{"compound": "hydrogen-passivated Si₀.₅Ge₀.₅(100)-(2×1) surface with a single H on every dimer atom", "system": "reaction Ge-H* + Ru(dmbd)(CO)3 → Ge-Ru(CO)3(dmbd·H)* (Ru(dmbd)(CO)3 = tricarbonyl(2,3-dimethylbutadiene)ruthenium), lateral cell area 1.22 nm², under 10 Pa of gas", "method": "transition-state theory on r2SCAN+rVV10", "remark": "this method missed its lab check on sticking probabilities; one random arrangement of the alloy; the saddle may be that of another motion", "activation energy for reaction out of the adsorbed state from the Arrhenius equation at 250 °C [eV]": 1.36, "lg(A/s⁻¹) for the forward reaction of the adsorbed reactant, T = 250 °C": 12.4, "log10 k_fwd (k_fwd in s⁻¹, adsorbed reactant) at 250 °C": -0.7, "log10(k_−1/s⁻¹) for the reverse step at 250 °C": 0.6, "log10 of the forward rate per site in s⁻¹ at 250 °C, ignoring the reverse reaction": -9.9}
{"compound": "pristine NiAl(110)", "system": "reaction [C4H9S]* + Hf(NMe2)4 → NMe2* + [C4H9S]Hf(NMe2)3 (Hf(NMe2)4 = tetrakis(dimethylamido)hafnium) at a full inhibitor layer of butanethiol (bound by BuSH → C4H9S* + ½ H2; 6.5 per nm²), lateral cell area 0.92 nm², under 10 Pa of gas", "method": "transition-state theory on r2SCAN+rVV10", "remark": "not checked against measurements; a higher saddle may lie on the way; a surface atom is drawn up, over an unknown barrier; an inhibitor lifts off the surface, over an unknown barrier; crowded by its periodic images; from a constrained structure, not a true saddle; includes a rearrangement of the surface; the products lie above the transition state; the top may be a constrained point on the way into the layer; with estimated vibrations", "activation energy for reaction out of the adsorbed state from the Arrhenius equation at 250 °C [eV]": 2.72, "lg(A/s⁻¹) for the forward reaction of the adsorbed reactant, T = 250 °C": 8.5, "log10 k_fwd (k_fwd in s⁻¹, adsorbed reactant) at 250 °C": -17.6}